Ti4SSeTe6 (Pm) | rev-vdW-DF2 | calculated band gap: 0.00 eV